Simulation summary

At the HSE06 level, a neutral Se vacancy defect (VSe) (next to 2 Cu and 1 Se) in CsCuSe4 [P212121] (periodic cell with 48 atoms) shows a calculated largest energy gap near the Fermi level of 1.616 eV and a calculated occupied-unoccupied gap of 1.616 eV.